- O-vacancy defect near the SiO2–4H-SiC(11-20) interface, 4.0 Å into the amorphous SiO2 from interface 2, at a site bonded to 2 Si: TASK (remark: one site in one model; not converged with the cell's size; the same calculation in HSE06 missed its lab check) Fermi level above the 4H-SiC VBM at which charge states +2 and 0 have equal formation energy 0.35 eV
- Rh4Pb5 (space group Fmmm), r2SCAN structure, axes a < b < c: HSE06 + Boltzmann transport with a constant mean free path (remark: not checked against measurements) Δρ_⊥/ρ_0 (orbital, averaged over three axes, Bλ = 100 T·nm) 4.8 %, Δρ_⊥/ρ_0 (orbital, averaged over three axes, Bλ = 1000 T·nm) 88 %, longitudinal orbital MR (three-axis average, field × mean free path = 100 T nm) 2.6 %, longitudinal orbital MR (three-axis average, field × mean free path = 1000 T nm) 31 %